## m-HfO2(-111), clean surface, etch step *HfCl + HCl(g) → *HfCl-Cl + H (on 1 O), where Cl is shared with Hf (HCl splitting its H-Cl bond; once the site has reacted with 1 HCl), 1.31 nm² cell
ωB97M-V//r2SCAN+rVV10 results
remark: not checked against measurements; other bonds change too; the product isn't quite the equation's
reaction energy (from the separated reactants to the product): -1.10 eV

## pristine GaN(10-10), etch step CF3I(g) → CF3 (on 1 Ga) + I (on 1 Ga), where the CF3 is held only through its F, with no bond from its C to the surface (CF3I breaking its C-I bond), 0.99 nm² cell
rev-vdW-DF2//r2SCAN+rVV10 results
remark: not checked against measurements; a far lower form of the product probably exists
reaction energy (from the separated reactants to the product): 0.58 eV